Cs2InCl5 (P4/mmm, no. 123); PBEsol; electron effective mass m* 0.62 m0
1T-PdSe2 (P-3m1), +1.2% uniaxial strain along [0001]; WC; electronic density of states near the Fermi level (within about 0.2 eV) 0.410 states/eV per atom; ⟨vF⟩ 4.974 10⁵ m/s
Ru9Al (P-6m2, no. 187), -1% (11-20) biaxial strain; PBEsol; average volume per atom 13.2 Å³ per atom
Nb10W (C2/m, no. 12); PBEsol; average volume per atom 17.3 Å³ per atom
Fe2Ni3Cu (P4/mmm, no. 123), +0.75% (110) biaxial strain; EAM (force field); average volume per atom 11.4 Å³ per atom
IrPtCo3Al5 (P4mm, no. 99); PBEsol; theoretical bandgap 0.00 eV
InSbTe4 (P-1, no. 2); SevenNet-l3i5 (machine-learned potential); Hill shear modulus 7.74 GPa; VRH-averaged elastic modulus E 21.20 GPa; VRH Poisson's ratio 0.369; polycrystalline longitudinal sound velocity 2.422 km s⁻¹; shear sound speed (polycrystalline) 1.103 km s⁻¹; ΘD (elastic) 116.0 K
Cu3AgCd2Si2Te8 (C2, no. 5); r2SCAN; average volume per atom 28.8 Å³ per atom
TlMgSbBr6 (P-31c, no. 163); WC (remark: doubtful: it includes the strain energy of another functional's geometry); total energy with respect to the P312-ordered phase 0.016 meV atom⁻¹
CrCu2 (I4/mmm, no. 139); rev-vdW-DF2; net magnetization 0.00 Bohr magnetons per atom
C3H9ClSi (P21/m, no. 11), pressure: 1.5 GPa; HSE06+D3; electron effective mass m* 0.56 m0
MgVN2 (R-3m), spins alternating (11-20) planes; PBEsol; net magnetization 0.00 Bohr magnetons per atom
ordered Nb0.375Ta0.625 (P4/mmm, no. 123); r2SCAN; theoretical bandgap 0.00 eV
monoclinic CaGe2O5, pressure: 4 GPa; PBEsol; harmonic average of the effective mass of holes over crystal directions 2.556 m0; median ħω of optical transitions 9.728 eV
Ti4MnCu3 (P4/mmm, no. 123); MACE-MPA-0 (machine-learned potential) (remark: without LO-TO splitting); highest optical phonon frequency at Γ 248 cm-1
K3NaAg2SbBi (Imm2, no. 44); PET-OMat-S (machine-learned potential); E_f -0.35 eV per atom